Computed values

hydroxylated monoclinic ZrO2(-111), with 4.5 bridging OH per nm², surface Zr atom (bonded to 6 O; 1.2 Å below the adsorbate-free surface's top heavy atom) beside the adsorbed product of the step O-H* + (O)2Zr(C5H5)(NMe2)* → (O)3Zr(C5H5)* + HNMe2 (earlier: ZrCp(NMe2)3 binds at O-H and loses NMe2 as HNMe2, then the grafted group loses NMe2 as HNMe2 to another O-H), coverage 0.75 per nm² by r2SCAN ΔSCF on r2SCAN+rVV10 geometries (remark: its lab check passed, but had no case like this; the product may have lower forms; less sure for a transition metal in a compound) → core-level Zr 3d5/2 binding-energy shift (relative to the substrate's own line) 0.56 eV, initial-state part of the Zr 3d5/2 shift (relative to the substrate's own line) 0.47 eV, final-state (screening) part of the Zr 3d5/2 shift (relative to the substrate's own line) 0.09 eV
clean (110) surface of molybdenum, Zr atom (bonded to 4 N) of intact adsorbed Zr(NEtMe)4, coverage 0.65 × 10¹⁴ cm⁻² by RPBE ΔSCF on r2SCAN+rVV10 geometries (remark: not checked against measurements; less sure for a transition metal in a compound) → core-level Zr 3d5/2 binding-energy shift (relative to Zr bonded to 4 N in gaseous Zr(NEtMe)4, after adding the adsorbate-free surface's work function) -0.58 eV
amorphous SiO2 with a surface OH density of 4.1 nm⁻², Zr atom (in C6H16N2Zr; bonded to 2 N, and to 2 O of the surface) of the adsorbed product of the step O-H* + O-Zr(NEtMe)3* → (O)2Zr(NEtMe)2* + HNEtMe (earlier: Zr(NEtMe)4 binds at O-H and loses NEtMe as HNEtMe), coverage 0.69 × 10¹⁴ cm⁻² by PBEsol ΔSCF on r2SCAN+rVV10 geometries (remark: not checked against measurements; one small patch, and a learned potential made the glass; the surface is metastable, as it has a lower form; the product may have lower forms; less sure for a transition metal in a compound) → core-level Zr 3d5/2 binding-energy shift (relative to Zr bonded to 4 N in gaseous Zr(NEtMe)4) 1.48 eV
amorphous HfO2 with a surface OH density of 6.7 nm⁻², Zr atom (in C6H18N3Zr; bonded to 3 N, and to 3 O of the surface) of the adsorbed product of the step O-H* + Zr(NMe2)4 → O-Zr(NMe2)3* + HNMe2, coverage 0.84 × 10¹⁴ cm⁻² by r2SCAN ΔSCF on r2SCAN+rVV10 geometries (remark: not checked against measurements; one small patch, and a learned potential made the glass; the product may have lower forms; less sure for a transition metal in a compound) → core-level Zr 3d5/2 binding-energy shift (relative to Zr bonded to 4 N in gaseous Zr(NMe2)4) -0.29 eV, initial-state part of the Zr 3d5/2 shift (relative to Zr bonded to 4 N in gaseous Zr(NMe2)4) 0.56 eV, final-state (screening) part of the Zr 3d5/2 shift (relative to Zr bonded to 4 N in gaseous Zr(NMe2)4) -0.85 eV